SrBiSbO6 in #149 by hybrid DFT (HSE06) => volume 15 Å3/atom
RbCa2Mo2O8(OH)·H2O in Cc by hybrid DFT (HSE06) => net magnetic moment μ 0.0 μB/atom
HfZnAlGe in #47 by DFT (r2SCAN) => shear modulus μ 49 GPa, elastic modulus (E) 128 GPa
Ba2Sr4Cr2Ge3WO18 in #164 by DFT (r2SCAN) => calculated bandgap 1.6 eV
Bi2OSe2 in P4/nmm by r²SCAN+rVV10 => K0 65 GPa
YGeS in #129 by r²SCAN+rVV10 => ΔHf -1.6 eV per atom
indium(I) tetrafluoroborate in #62 by a fit to the RPA's screening (on r²SCAN's bands) => inverse screening length 1.28 Å⁻¹
CoNiSi2 (111) in #11, NM calculation by DFT (r2SCAN) => γ_surf 2.1 J/m^2
Ni8PdPt3Ir4O32 (010) in #47 by DFT (r2SCAN) => γ_surf 0.7 J/m^2
potassium niobium oxide in #14 by DFT (PBEsol) => net magnetic moment μ 0.0 μB/atom
Fe2Ti3O8 in #96 by r²SCAN+U => calculated Eg^dir 1.84 eV
ferric molybdate in #14 by r²SCAN+U => volume 16 Å3/atom
Pb3Ru4O13 in #51 by DFT (r2SCAN) => maximum local magnetic moment 1.08 Bohr magnetons, magnetization 0.00 T
MnPt4 in P2/m, (001) surface by DFT (r2SCAN) (remark: on (001), nearest to Pt) => energy barrier for dissociating gaseous H2 on the surface (r²SCAN) 0.01 eV
SrCuN in #123 by r²SCAN+rVV10 => calculated bandgap 0.0 eV
(H3O)UO2(HSeO3)(SeO4) in #14, (10-2) facet by band alignment in G0W0 (on r²SCAN's bands) => ionization energy (G0W0) 9.22 eV, G0W0 electron affinity of the most stable surface 2.78 eV
V2MoC3 in #12 by DFT (r2SCAN) => K0 330 GPa
KCa4Hg2GaC16 in #164 by r²SCAN+rVV10 => average surface energy γ_avg of the Wulff particle 0.69 J/m^2, proportion of the equilibrium particle surface occupied by the dominant facet type 68 %, flatness of the crystal's equilibrium form 5.14, elongation of the equilibrium crystal shape 1, Wulff shape sphericity Ψ 0.61, 5 nm particle formation energy -0.020 eV per atom
Sr4TiO6 in R-3c, (01-12) surface by DFT (r2SCAN) => molecular CH4 adsorption energy (DFT, r2SCAN) -0.24 eV
Li3AlAs2 (010) in #64 by DFT (r2SCAN) => γ_surf 0.6 J/m^2
cobalt (211) in #225 by DFT (r2SCAN) => γ_surf 2.7 J/m^2; vs observed: Co (Fm-3m): mean surface energy 1.95 J/m² (solid at melting point)
ScNi4Ge in Cccm, (110) surface by RPBE (remark: on the Sc2NiGe side of (110), nearest to Ni) => RPBE activation energy for N2 dissociation from the gas phase 0.20 eV, dissociation barrier of adsorbed N2 (RPBE) 1.72 eV, transition-state energy ETS for dissociative adsorption of N2 with the RPBE functional 0.20 eV
CoSc9Ga2Ta3Nb9O48 in #1 by DFT (r2SCAN) => E_f(V_O) at the surface 3.92 eV
CsLiO in #64 by optB86b-vdW => net magnetic moment μ 0.0 μB/atom
Hf8W4C11 in #194, NM calculation by DFT (r2SCAN) => ΔHf -0.7 eV per atom
NaCuSnTe2 in Pnma, (101) surface by r²SCAN+rVV10 => IP 3.8 eV
Ba7Ca16BeBr48 in #157 by r²SCAN0 => volume 37 Å3/atom
CsSc6Se8 in #10 by DFT (r2SCAN) => K0 39 GPa
FeSi2 in P4/mmm, dilute Cu solute by DFT (r2SCAN) => dilute heat of solution of Cu 0.39 eV, solution enthalpy ΔH_sol of Cu at the solid solubility limit 0.46 eV, Cu-induced volume change per dopant atom 1.0 Å^3, solution enthalpy difference (at saturation minus from the element) 0.08 eV
Tl2WO6 in #150 by r²SCAN+U => volume 13 Å3/atom
Hf3Te4 in P63/m, (11-20) surface by r²SCAN+rVV10 => γ_surf 0.8 J/m^2
Zr3Sb (010) in #63 by DFT (r2SCAN) => vacuum work function 3.2 eV